DFT results

Formula; Symmetry; Case; Theory; Remark; Result
Ti2Pt2InBi; I-42d; holes; r2SCAN+SOC; The undoped crystal's own electrons and holes change the coefficient by 10 μV/K or more up to 10¹⁸ per cm³ at 600 K and up to 10¹⁹ at 900 K, and the second set's often at heavier doping and lower temperature too. Those values hang on the gap, and on giving electrons and holes the same relaxation time; "thermoelectric power at 300 K and a carrier density of 1e+18 cm⁻³ 617 μV K⁻¹; thermoelectric power at 300 K and a carrier density of 1e+19 cm⁻³ 420 μV K⁻¹; thermoelectric power at 300 K and a carrier density of 1e+20 cm⁻³ 228 μV K⁻¹; thermoelectric power at 300 K and a carrier density of 1e+21 cm⁻³ 76 μV K⁻¹"
CsSb2F7; C2/c, monoclinic; free carriers (electrons); r2SCAN+SOC; -; "thermoelectric power at 300 K and a carrier density of 1e+18 cm⁻³ -573 μV K⁻¹; thermoelectric power at 300 K and a carrier density of 1e+19 cm⁻³ -376 μV K⁻¹; thermoelectric power at 300 K and a carrier density of 1e+20 cm⁻³ -187 μV K⁻¹; thermoelectric power at 300 K and a carrier density of 1e+21 cm⁻³ -40 μV K⁻¹"
BaGe2As2; P42mc; holes; r2SCAN+SOC; The undoped crystal's own electrons and holes change the coefficient by 10 μV/K or more up to 10¹⁸ per cm³ at 600 K and up to 10¹⁹ at 900 K, and the second set's often at heavier doping and lower temperature too. Those values hang on the gap, and on giving electrons and holes the same relaxation time. r2SCAN usually makes a gap too narrow. HSE06 gives these bands a gap of 0.69 eV; "thermoelectric power at 300 K and a carrier density of 1e+18 cm⁻³ 334 μV K⁻¹; thermoelectric power at 300 K and a carrier density of 1e+19 cm⁻³ 153 μV K⁻¹; thermoelectric power at 300 K and a carrier density of 1e+20 cm⁻³ 46 μV K⁻¹"
Ruddlesden-Popper ZrBa2S4; -; free carriers (electrons); HSE06+SOC; -; "thermoelectric power at 300 K and a carrier density of 1e+18 cm⁻³ -450 μV K⁻¹; thermoelectric power at 300 K and a carrier density of 1e+19 cm⁻³ -252 μV K⁻¹; thermoelectric power at 300 K and a carrier density of 1e+20 cm⁻³ -70 μV K⁻¹"